First-principles data

r2SCAN predicts that HfZrSiGeO8 (I-4m2) has a crystallographic density Dx of 6.112 g/cm3, a mean NN distance of 1.756 Å, an a-axis lattice constant of 6.652 Å, a length of lattice vector c of 6.120 Å, a Ge–neighbour distance averaged over the 4 closest atoms of 1.733 Å and a Si–neighbour distance averaged over the 4 closest atoms of 1.632 Å.

HSE06 predicts that calcium vanadium zinc fluoride (CaVZnF₆) (P312) has a crystallographic density Dx of 3.709 g/cm3, a mean NN distance of 2.076 Å, an a-axis lattice constant of 5.350 Å, a length of lattice vector c of 4.883 Å and a mean distance between the calcium site and the 6 closest atoms of 2.294 Å.